First-principles data

Compound, System, Functional, Remark, IR intensity per cell from the dynamic dipole normal to the surface [km/mol]
"hydroxylated α-cristobalite SiO2(101) (single silanols, 4.9 OH/nm²)", "band of the O-H stretch of weakly hydrogen-bonded OH bonded to Si (2 modes per cell) at the reacting site before the step O-H* + SiMe3Cl → O-SiMe2Cl* + CH4, 1.6 nm² surface cell", r²SCAN+rVV10, not checked against measurements, 36
"Si(100)-(2×1) with coadsorbed NH2 and H (one pair per dimer, all NH2 along one edge of the dimer row)", "band of the scissor of NH2 bonded to Si (2 modes per cell) at the reacting site after the step N-H* + SiMe3(NMe2) → N-SiMe3* + HNMe2, 1.2 nm² surface cell", r²SCAN+rVV10, "not checked against measurements; this method's intensities are noisy on Si and Ge, and weak ones by twofold or more; the product may have lower forms", 5.6